Calculated properties

Crystal, Case, Method, Remark, E_seg relative to a substitutional site in bulk Cu (negative if bound) [eV]
fcc Cu Σ5 (001) twist grain boundary containing Ga, "substituted for Cu where the boundary is most open, one solute atom per 0.64 nm² of grain boundary", DFT (r2SCAN), this method missed its lab check, -0.13